ferroelectric orthorhombic HfO₂, vacancy–H defect pair (Va_O–Hᵢ), charge -3, at a 3-fold site of O, C1 symmetry, local vibrational mode: the highest of 3 by PBEsol at r2SCAN's lattice (remark: the structure may be metastable in r2SCAN) → harmonic vibrational wavenumber 1810 cm⁻¹
V_O defect in the interface region of SiO₂ on Si(001), 0.1 Å into the Si from interface 1, total charge +1, reaction: Si-H-Si → Si-Si + H on a nearby anion by r2SCAN (remark: one path at one site in one model; more than one step, with one saddle converged; the products have a lower arrangement; not checked against measurements) → E_TS − E_FS 0.63 eV
SiC (F-43m), Na_i at the 90° C-core Shockley partial, Burgers vector 1/6⟨112⟩, line along ⟨110⟩, glide plane (111), core structure: glide set, with the double-period reconstruction, one defect per 12.3 Å of line by HSE06 on r2SCAN geometries (remark: the same calculation in r2SCAN missed its lab check in Si) → dislocation binding energy of the defect with charge +1, positive if attractive 3.31 eV
aqueous cleavage of the Si-N bond of the silicon oxynitride cluster model Si(OSiH₃)₂(NH₂)-NHSiH₃ by HF₂⁻ with NH₄⁺, 3 more waters included explicitly, 1 mol dm⁻³ etchant with its components already associated, proceeds associatively by LC-ωPBE-D3(BJ)/SMD//B3LYP-D4 (remark: this method missed its lab check; probably overstates the barrier, as another protonated group would leave first; ωB97M-V's Si-N barriers are far below those from measured etch rates) → largest free energy barrier at 25 °C measured from the reactants or any preceding minimum 35.6 kJ/mol, log10 of the reaction rate per bond in 1/s from the Eyring equation at 25 °C with the preassociated etchant complex at 1 M 6.6
MoS₂ (2H polytype, P63/mmc) containing 5.8×10²⁰ Re atoms per cm³ on 3.12% of its Mo lattice sites, bulk layered compound, periodic impurities in the neutral charge state, lattice vectors from r2SCAN+rVV10 before doping, SOC off by TASK on r2SCAN+rVV10 geometries (remark: not checked against measurements) → rigid-band Fermi level above the CBM of the pristine host at the same electron density 0.016 eV, rigid-band density of states at the Fermi level of the undoped host at the same electron concentration 9.6e+21 per eV per cm³
clean (110) surface of Ta, reaction AlCl3 → AlCl2* + Cl* (dissociative adsorption), 1.23 nm² simulation cell by rev-vdW-DF2//r2SCAN+rVV10 (remark: not checked against measurements) → reaction energy ΔE, separated reactants → product, at the most favorable site found -3.19 eV
amorphous Ga-Zn oxide (Ga:Zn = 2:1), Ga atom (bonded to 5 O; 2.73 Å from the defect) at interstitial H (charge -1; as a hydroxyl; nearest metals Zn at 2.2 Å, Zn at 2.5 Å, Ga at 2.5 Å, Ga at 2.7 Å and Ga at 2.7 Å) by r2SCAN (remark: such values missed their lab check; a learned potential made the glass; the structure isn't a minimum in HSE06; metals trap two of the electrons; includes a lasting rearrangement of the glass) → ⁷¹Ga C_Q -17.3 MHz, asymmetry parameter η of the electric field gradient tensor 0.55
a-InGaZnO (In:Ga:Zn = 2:1:1), In atom (neighbours O at 2.06, 2.11, 2.14 and 2.24 Å; H at 1.81 Å; nearest metal Ga at 3.05 Å; 1.81 Å from the defect) at an O vacancy holding one H (charge +1; as H on metal; the missing O was bonded to 3 In; nearest metals In at 1.9 Å, In at 2.1 Å, In at 2.3 Å, In at 3.1 Å and Ga at 3.3 Å) by r2SCAN (remark: not checked against measurements; a learned potential made the glass; without the cell's charged background, about 0.2 eV higher per unit of positive charge; with the core hole its sign may differ) → In 1s binding energy shift without final-state effects, relative to the In average in the defect-free film 0.52 eV, initial-state In 1s core-level shift (CLS) from the same atom's binding energy in the pristine structure 0.48 eV
a-InGaZnO (In:Ga:Zn = 1:3:6), O atom (bonded to 1 Ga and 2 Zn at 1.84 to 1.94 Å), non-defective cell, melt-quench realization 6 by LAK on r2SCAN geometries (remark: such values missed their lab check; a learned potential made the glass) → ¹⁷O quadrupole coupling C_Q (eQV_zz/h) 4.71 MHz
VN (P-6m2), vacancy-mediated migration of Au, substitutional on the V site, paired with a V vacancy, chemical potentials limited by the elemental phases or spontaneous vacancy formation, competing compounds neglected by optB86b-vdW on r2SCAN geometries (remark: the same calculation in r2SCAN missed its lab check; a structure wasn't relaxed in its final electronic state; diffusion in real samples may be far faster) → diffusion activation energy at the equilibrium vacancy concentration under V-rich conditions 7.05 eV, diffusion activation energy at the equilibrium vacancy concentration under N-rich conditions 4.32 eV
a-InGaZnO (In:Ga:Zn = 3:1:1), O atom (neighbours Zn at 1.91 Å (which has 4 O), In at 2.04 Å (4 O), In at 2.11 Å (5 O); 2.33 Å from the defect) at an O vacancy (charge 0; the missing O was bonded to 2 In and 2 Zn; nearest metals Zn at 1.5 Å, In at 1.9 Å, In at 2.3 Å, Zn at 2.3 Å and Zn at 3.5 Å) by r2SCAN with half a core hole (remark: such values missed their lab check; a learned potential made the glass; it may ionize in a larger cell) → O K-edge absorption onset shift relative to the same atom without the defect -0.32 eV, O K-edge XAS spectral centroid relative to that of the same atom in the absence of the defect -0.19 eV
transition state of the gas-phase ligand exchange WH2Cp2 + SiH3N(CH3)2 → WH(N(CH3)2)Cp2 + SiH4, singlet-state reaction by ωB97X-D3(BJ) → r(Si–H) for the bond being formed 1.63 Å, Si–H Mayer bond order (forming bond) 0.59
B1-phase GaN with Be occupying 8.33% and Sn occupying 8.33% of cation sites, zero pressure, one Ga₄₀Be₄Sn₄N₄₈ SQS by HSE06 on r2SCAN+rVV10 geometries (remark: not checked against measurements) → valence-band maximum relative to that of the wurtzite phase, aligned at the anions -0.08 eV, conduction band edge position relative to the wurtzite conduction band edge, aligned at the anions -0.48 eV
nitrided 4H-SiC(11-20)/SiO₂ stack, Si atom (bonded to 4 O at 1.60 to 1.64 Å; 5.2 Å from the defect's centre; 3.5 Å into the amorphous SiO2 from the interface) at interstitial H (charge +1; at the interface) in a stack by HSE06 (remark: one small model of the interface) → IAO partial charge on Si in the ground state 1.86 e
CH₃CH₂OH* decomposition to CH₂CH₂OH* and H* on the (0001) face of ruthenium carrying 2.5 acetylacetonate groups per square nanometer, 1.59 nm² cell, acac: acetylacetonate by harmonic transition-state theory on optB88-vdW//rev-vdW-DF2 (remark: the same calculation in rev-vdW-DF2 missed its lab check on clean surfaces' barriers; any barrier to entering the layer is left out) → base-10 logarithm of the reaction probability per incident gas molecule at 300 °C, if not blocked by the layer -2.9
baddeleyite (ZrO₂), C–Hf defect pair (C_O–Hf_Zr), charge -1, spin 1/2, on the O site with 4 Zr at a mean 2.21 Å, about C1 symmetry, nucleus: Zr with 6 O at 2.06 to 2.33 Å and 1 C at 2.19 Å, 2.19 Å from the atom with the most spin by r2SCAN on HSE06 geometries (remark: this charge is never the stable one; the isotropic part lacks core polarization; in a test radical the isotropic part was over 25% off the all-electron value) → ⁹¹Zr anisotropic hyperfine coupling constant b (A∥ = a + 2b) -7.28 MHz
a-InGaZnO (In:Ga:Zn = 2:1:3), O atom (bonded to 4 Zn; 3.55 Å from the defect) at an O vacancy (charge 0; the missing O was bonded to 3 In and 1 Zn; nearest metals In at 2.2 Å, In at 2.3 Å, Zn at 2.4 Å, Zn at 3.2 Å and Zn at 3.2 Å) by LAK on r2SCAN geometries (remark: such values missed their lab check; a learned potential made the glass; it may ionize in a larger cell; includes a lasting rearrangement of the glass) → ¹⁷O quadrupole coupling C_Q (eQV_zz/h) 1.72 MHz
fluorinated anatase TiO₂(001) slab, terminal F density 4.7 nm⁻², etch step *TiF + HCl(g) → *TiF-Cl + H (on 1 O) (HCl splitting its H-Cl bond), in-plane supercell area: 1.28 nm2 by r2SCAN+rVV10 (remark: the saddle covers only a later part of the step) → transition-state Bader charge of the reacting Ti atom 2.37 e, transition-state Bader charge of the reacting O atom -1.17 e, transition-state Bader charge of the reacting Cl atom -0.44 e, transition-state Bader charge of the reacting H atom 0.45 e
a-InZnO (In:Zn = 2:1), O atom (bonded to 3 In and 1 Zn; 3.95 Å from the defect) at an O vacancy holding one H (charge +1; as H on metal; the missing O was bonded to 3 In and 1 Zn; nearest metals Zn at 2.0 Å, In at 2.1 Å, In at 2.2 Å, In at 2.8 Å and In at 3.5 Å) by r2SCAN (remark: not checked against measurements; a learned potential made the glass; without the cell's charged background, about 0.2 eV higher per unit of positive charge; with the core hole its sign may differ) → O 1s binding energy shift without final-state effects, relative to the O average in the defect-free film 0.04 eV, initial-state O 1s core-level shift (CLS) from the same atom's binding energy in the pristine structure 0.07 eV
oxygen vacancy with incorporated nitrogen near the interface between amorphous Al₂O₃ and the amorphous InGaZnO₄ beneath it, distance from interface 2 into the amorphous Al₂O₃: 2.0 Å by HSE06 (remark: one site in one model; one charge is only metastable; the passivant doesn't stay bonded at the defect; includes a wider rearrangement of the stack; an unsure charge correction; its depth differs with its charge; this method missed its lab check) → ε(+4/+3) − E_VBM, a-InGaZnO₄ 2.88 eV
reaction MoCl₄* + Al* → MoCl₃* + AlCl* on Mo(110) precovered with 14.3 Al per nm², periodic surface cell of 1.12 square nanometres by RPBE//rev-vdW-DF2 (remark: the clean surface's value is doubtful; the barrier may be too low, as DFT didn't follow the whole path) → transition-state energy relative to that on the clean surface, both referenced to the gas phase 1.93 eV
a-GaZnO (Ga:Zn = 1:2), O atom (bonded to 4 Zn; 3.68 Å from the defect) at an O vacancy (charge +2; the missing O was bonded to 1 Ga and 3 Zn; nearest metals Zn at 2.1 Å, Ga at 2.3 Å, Zn at 2.5 Å, Zn at 2.7 Å and Zn at 2.9 Å) by r2SCAN (remark: such values missed their lab check; a learned potential made the glass; includes a lasting rearrangement of the glass) → ¹⁷O quadrupole coupling C_Q (eQV_zz/h) 2.68 MHz, asymmetry parameter η of the electric field gradient tensor 0.40
one Cd atom on defect-free freestanding single-layer 1T-TiS₂, where the adatom comes to rest by r2SCAN+rVV10 (remark: this method missed its lab check) → vertical distance from the sheet midplane 3.26 Å
wurtzite AlN, Se atom occupying a N lattice site (Se_N), charge 0, spin 1/2, about Cs symmetry, nucleus: N with 4 Al at 1.85 to 1.90 Å, 3.25 Å from the atom with the most spin by HSE06 → a_iso(¹⁴N) 32.0 MHz, ¹⁴N anisotropic hyperfine constant b (A∥ = a + 2b) 2.10 MHz, ¹⁴N NQCC -0.24 MHz, η_Q 0.45, atomic spin population (Voronoi partitioning) 0.059 electrons, net s-electron spin within the atom's projector augmented-wave sphere 0.010 electrons